tetragonal EuNiOSe (P4/nmm, #129); DFT-HSE06; calculated band gap in one spin channel 2.57 eV
monoclinic Na3Mn2TiSe6 (C2/m, #12); DFT-HSE06; calculated band gap in one spin channel 1.69 eV
tetragonal AlAm3O5 (I4/mcm, #140); DFT-HSE06; calculated band gap in one spin channel 6.03 eV
Sr2(CO3)2Cl (C2/m); DFT-HSE06; calculated band gap in one spin channel 7.41 eV